DFT results

1. hexagonal Ti4AuGaC2 (space group No. 187), (11-20) surface, thickness t = 6.1 Å: DFT-HSE06 density of states within about 0.2 eV of the Fermi energy 0.377 states/eV per atom
2. tetragonal CaIn2Ir4Sn4 (space group No. 121), (001) surface, thickness t = 9.6 Å: DFT-HSE06 (remark: doubtful) density of states within about 0.2 eV of the Fermi energy 0.377 states/eV per atom
3. Y5GaAl4 (space group P4/mmm), (101) surface, 10.5 Å film: DFT-HSE06 density of states within about 0.2 eV of the Fermi energy 0.419 states/eV per atom
4. cubic TaMn (space group No. 221), (110) surface, thickness t = 12.8 Å: optB88-vdW density of states within about 0.2 eV of the Fermi energy 0.828 states/eV per atom
5. monoclinic TaNb6Mo2 (space group No. 12), (100) surface, thickness t = 19.5 Å: DFT-HSE06 density of states within about 0.2 eV of the Fermi energy 0.852 states/eV per atom
6. MnRuSe2 (space group P-4m2), sheet, 2 layers: r²SCAN+D3(BJ) (remark: doubtful) density of states within about 0.2 eV of the Fermi energy 0.439 states/eV per atom, spin polarization near the Fermi level 18.17 %, maximum atom-resolved spin moment 3.400 Bohr magnetons
7. tetragonal Rh4PtAl5 (space group No. 123), (110) surface, thickness t = 6.2 Å: WC density of states within about 0.2 eV of the Fermi energy 0.475 states/eV per atom
8. Hf2ZnSi, (010) film, around 9 Å in thickness, indices relative to the ordered structure's axes, outermost Zn exchanged for Hg: DFT-HSE06 density of states within about 0.2 eV of the Fermi energy 0.641 states/eV per atom
9. cubic Ag3ZnIn8 (space group No. 221), (111) surface, thickness t = 7.5 Å: TASK (remark: doubtful) density of states within about 0.2 eV of the Fermi energy 0.339 states/eV per atom
10. hexagonal SrCu2Sn (space group No. 194), (10-10) surface, thickness t = 7.6 Å: DFT (LDA) (remark: doubtful) density of states within about 0.2 eV of the Fermi energy 0.608 states/eV per atom
11. trigonal Zr3VIn2C2 (space group No. 156): TASK density of states within about 0.2 eV of the Fermi energy 0.347 states/eV per atom
12. trigonal Sr2NiCu3Si2 (space group No. 156), (11-20) surface, thickness t = 10.2 Å: SCAN+rVV10 density of states within about 0.2 eV of the Fermi energy 0.447 states/eV per atom
13. tetragonal Pd2Cu2InSn (space group No. 107), (100) surface, thickness t = 7.5 Å: vdW-DF2 density of states within about 0.2 eV of the Fermi energy 0.405 states/eV per atom
14. tetragonal BaWFeP2 (space group No. 119), (100) surface, thickness t = 5.8 Å: DFT-PBEsol density of states within about 0.2 eV of the Fermi energy 0.664 states/eV per atom, spin polarization near the Fermi level -45.22 %, maximum atom-resolved spin moment 2.136 Bohr magnetons
15. orthorhombic VCr (space group No. 65), (010) surface, thickness t = 6.2 Å: mBEEF density of states within about 0.2 eV of the Fermi energy 1.162 states/eV per atom
16. tetragonal RuIr (space group No. 141), (110) surface, thickness t = 5.4 Å: DFT-PBEsol density of states within about 0.2 eV of the Fermi energy 1.214 states/eV per atom
17. ScNiSn (space group Pnma), (100) surface, 6.6 Å film: DFT-HSE06 density of states within about 0.2 eV of the Fermi energy 0.383 states/eV per atom
18. Sc2ZrAl5 (space group I4/mmm), (100) surface, 6.1 Å film: mBEEF density of states within about 0.2 eV of the Fermi energy 0.641 states/eV per atom
19. tetragonal ScNi2P2 (space group No. 139), (100) surface, thickness t = 7.4 Å: DFT-r2SCAN density of states within about 0.2 eV of the Fermi energy 0.487 states/eV per atom
20. monoclinic Zr2RhNi6 (space group No. 12): DFT (LDA) density of states within about 0.2 eV of the Fermi energy 1.000 states/eV per atom
21. tetragonal Sc2RhPd (space group No. 123), (110) surface, thickness t = 4.5 Å: DFT-PBEsol density of states within about 0.2 eV of the Fermi energy 0.628 states/eV per atom
22. monoclinic Pd3Au4Cu (space group No. 12): HISS density of states within about 0.2 eV of the Fermi energy 0.218 states/eV per atom
23. tetragonal Sc4TiIn5 (space group No. 123), (110) surface, thickness t = 8.8 Å: DFT (LDA) density of states within about 0.2 eV of the Fermi energy 1.129 states/eV per atom, spin polarization near the Fermi level 1.02 %, maximum atom-resolved spin moment 0.353 Bohr magnetons
24. orthorhombic V3Mo2Ru (space group No. 65), (010) surface, thickness t = 12.8 Å: DFT-PBEsol density of states within about 0.2 eV of the Fermi energy 0.779 states/eV per atom